| crystal | space group | case | functional | result |
|---|---|---|---|---|
| MgZn3O4 | P3m1 | at 6 GPa | DFT (PBEsol) | mean electron effective mass 0.22 electron masses |
| AlHf | #187 | - | DFT (PBE) | density of states within about 0.4 eV of the Fermi level 0.942 states/eV per atom |